Calculated properties

RuTi2 (P-3m1) by r²SCAN → ρ 7.159 g/cc, avg. NN distance rNN 2.683 Å, lattice parameter along the a axis 4.405 Å, c-axis lattice parameter 5.433 Å, mean radius of the first coordination shell around the titanium site 2.827 Å